Calculated properties

crystal	symmetry	system	method	remark	result
zinc-blende SiGe	-	vacancy-boron pair (V_Si–B_Si), an ordered alloy, charge -1, spin 1, about Cs symmetry, nucleus: Si with 4 Ge at 2.40 to 2.42 Å, 2.42 Å from the atom with the most spin, mean of 2 alike	DD-PBE0 on HSE06 geometries	-	local spin population from Voronoi analysis 0.057 electrons
HfZrO4	No. 7	oxygen-site vacancy (V_O), polar orthorhombic phase, Hf and Zr in alternate (001) planes, charge -1, spin 1/2, on the O site with 2 Hf and 2 Zr at a mean 2.19 Å, about C1 symmetry, nucleus: Hf with 7 O at 2.04 to 2.23 Å, 3.93 Å from the atom with the most spin	HSE06	-	local spin population from Voronoi analysis 0.004 electrons; d-orbital spin population in the atom's PAW sphere 0.004 electrons
diamond-cubic Ge	Fd-3m	interstitial Ge, at the measured lattice, charge +1, spin 1/2, about Cs symmetry, nucleus: Ge with 4 Ge at 2.43 to 2.50 Å, 3.63 Å from the atom with the most spin	r2SCAN on HSE06 geometries	this charge is never the stable one	local spin population from Voronoi analysis 0.065 electrons
A-La2O3	-	substitutional carbon on the lanthanum site (C_La), charge +3, spin 1, about C1 symmetry, nucleus: C with 3 O at 1.28 to 1.31 Å and 2 La at 3.10 to 3.21 Å, part of the defect, 3.82 Å from the atom with the most spin	r2SCAN on HSE06 geometries	a lower, rearranged state exists; not fully relaxed	local spin population from Voronoi analysis -0.003 electrons
alpha-quartz SiO2	No. 154	oxygen-tin pair (O_i–Sn_Si), charge +1, spin 1/2, about C1 symmetry, nucleus: Si with 4 O at 1.59 to 1.62 Å, 5.17 Å from the atom with the most spin	HSE06	-	local spin population from Voronoi analysis 0.000 electrons
monoclinic HfO2	P21/c	Al on Hf's site next to F on O's site, charge +1, spin 1/2, on the O site with 3 Hf at a mean 2.08 Å, about C1 symmetry, nucleus: Hf with 7 O at 2.04 to 2.21 Å, 2.21 Å from the atom with the most spin	DD-PBE0 on HSE06 geometries	a lower, rearranged state exists	local spin population from Voronoi analysis -0.009 electrons
GaN	-	vacancy-magnesium pair (V_Ga–Mg_Ga), charge -1, spin 3/2, about C1 symmetry, nucleus: Ga with 4 N at 1.93 to 1.95 Å, 5.15 Å from the atom with the most spin	HSE06	-	local spin population from Voronoi analysis -0.003 electrons; local s-channel spin population (PAW-sphere projection) -0.006 electrons; p contribution to the site's PAW-sphere spin magnetisation -0.011 electrons; d-orbital spin population in the atom's PAW sphere 0.010 electrons
InP	-	vacancy-vacancy pair (V_P–V_In), charge +1, spin 1/2, about Cs symmetry, nucleus: In with 4 P at 2.56 Å, 4.8 Å from the atom with the most spin	PBEsol on HSE06 geometries	-	local spin population from Voronoi analysis -0.001 electrons
sinoite (Si2N2O)	-	hydrogen-vacancy pair (H_i–V_Si), charge -2, spin 1/2, about C1 symmetry, nucleus: Si with 3 N at 1.63 to 1.77 Å and 1 O at 1.67 Å, 4.58 Å from the atom with the most spin	PBEsol on HSE06 geometries	-	local spin population from Voronoi analysis 0.006 electrons
Si	-	oxygen-vacancy pair (O_i–V_Si), charge -1, spin 1/2, about C2v symmetry, nucleus: Si with 4 Si at 2.36 to 2.38 Å, 2.38 Å from the atom with the most spin, mean of 2 alike	r2SCAN on HSE06 geometries	-	local spin population from Voronoi analysis 0.045 electrons
InGaZnO4	No. 10	fluorine-aluminum pair (F_i–Al_Ga), Ga and Zn ordered in rows, charge +2, spin 3/2, about C1 symmetry, nucleus: F with 1 Al at 1.84 Å and 2 Zn at 2.01 to 2.03 Å, part of the defect, 2.28 Å from the atom with the most spin	HSE06	-	local spin population from Voronoi analysis 0.026 electrons; p contribution to the site's PAW-sphere spin magnetisation 0.026 electrons
3C-SiC	F-43m	vacancy of C next to a vacancy of Si, 3C polytype, charge 0, spin 1, about C3v symmetry, nucleus: Si with 4 C at 1.88 to 1.89 Å, 4.72 Å from the atom with the most spin, mean of 3 alike	PBEsol on HSE06 geometries	-	local spin population from Voronoi analysis -0.001 electrons